Simulation summary

| formula | space group | theory | density of states within about 0.2 eV of the Fermi level [states/eV per atom] |
|---|---|---|---|
| SnGe | P6_3mc | mBEEF | 0.026 |